{"compound": "rutile stannic oxide", "space_group": "P4_2/mnm", "system": "Fe at the Sn position (Fe_Sn), charge 0, spin 2, about D2h symmetry, nucleus: Sn with 6 O at 2.05 to 2.12 Å, 3.7 Å from the atom with the most spin, mean of 4 alike", "method": "r2SCAN on HSE06 geometries", "remark": "the isotropic part lacks core polarization", "a_iso(¹¹⁹Sn) [MHz]": -21.1, "anisotropic ¹¹⁹Sn hyperfine coupling constant b (A∥ = a + 2b) [MHz]": -0.87}